aragonite-type LaBO3 was studied in r2SCAN meta-GGA, where its magnetization M equals 0.00 Bohr magnetons per atom. ZnNaP (space group P63/mmc) was studied in r2SCAN meta-GGA, where its magnetization M equals 0.00 Bohr magnetons per atom. WHfC (space group P3m1) was studied in r2SCAN meta-GGA, where its magnetization M equals 0.00 Bohr magnetons per atom. Within r2SCAN meta-GGA, GaNaRb2F6 (space group Fm-3m) is found to have a magnetization M of 0.00 Bohr magnetons per atom. Cd14SiTe16 (space group I-42m) was studied in r2SCAN+rVV10, where its magnetization M equals 0.00 Bohr magnetons per atom. Co2SeS3 (space group P21) was studied in r2SCAN meta-GGA, where its magnetization M equals 0.33 Bohr magnetons per atom. Within r2SCAN meta-GGA, Ac2NaKN4H4 (space group Cm) is found to have a magnetization M of 0.00 Bohr magnetons per atom. Within HSE06 hybrid DFT, SbB3O6 (space group R32) is found to have a magnetization M of 0.00 Bohr magnetons per atom. Within r2SCAN+D4, NbTi2Cl3 (space group C2/m) is found to have a magnetization M of 0.00 Bohr magnetons per atom. Within HSE06 hybrid DFT, BiAl7Ga8As16 (space group I-42m) is found to have a magnetization M of 0.00 Bohr magnetons per atom. Cu4MgSc5 (space group P4/m) was studied in r2SCAN meta-GGA, where its magnetization M equals 0.00 Bohr magnetons per atom. Within r2SCAN meta-GGA, Nb2MgO4 (space group Pbcn) is found to have a magnetization M of 0.00 Bohr magnetons per atom.